| Formula | Space group | Theory | Remark | Mean atomic volume [Å^3/atom] |
|---|---|---|---|---|
| CuAgCdSnS₄ | No. 82 | vdW-DF-cx | - | 22.7 |
| SrCaIr₂Fe₂Ge₄ | No. 21 | PBEsol | doubtful: it relaxed to a cell whose proportions differ from the given one's by over 8% | 17.4 |
| ordered Mg₀.₅Hg₀.₅S | No. 160 | r²SCAN+rVV10 | - | 24.0 |
| D022 vanadium trialuminide | No. 139 | optB88-vdW | - | 14.7 |